Simulation summary

PBE+U predicts that monoclinic SrYFe₄O₇ (#5) has a maximum site-projected spin moment of 3.940 Bohr magnetons.

GGA-PBE gives Mg2Zn3O5 (R3m) a hole conductivity effective mass (directional harmonic mean) of 0.823 m_e.

HSE06@PBE gives monoclinic Bi₂Sb₂Se₃Te₃ (#8) (-2% strain applied along the [010] axis) a calculated bandgap of 0.4 eV.

GGA-PBEsol gives cubic Li₆MgF₈ (#225) ((110) biaxial strain, ε = -1%) (remark: doubtful) a hole conductivity effective mass (directional harmonic mean) of 2.696 m_e.

GFN1-xTB (tight binding) predicts that rhombohedral InGaN₂ (#160) (+2.25% biaxial strain in (0001), no Poisson relaxation) has a ΔE vs. the undeformed cell of 9.021 meV atom⁻¹ and an average of the two in-plane principal stresses (tension taken as positive) of 4.045 GPa.

GGA-PBE gives monoclinic SnPtTe₄ (#10) (-1.2% strain applied along the [010] axis) a mean density of states in a window of roughly ±0.2 eV centred on EF of 0.338 states/eV per atom, a ΔE vs. the undeformed cell of 0.915 meV atom⁻¹ and a tension-positive uniaxial stress of -0.837 GPa.

GGA-PBEsol predicts that cubic MoRu₂Al (#225) (remark: without LO-TO splitting) has a highest-frequency Γ mode without LO–TO splitting of 319 cm^-1.

r²SCAN predicts that trigonal AlInGa₂O₆ (#164) has a volume per atom of 11 Å3/atom.